First-principles data

SrAg<sub>4</sub>SnO<sub>4</sub> (C2, #5) / PBE / atomic volume 18.3 Å³/atom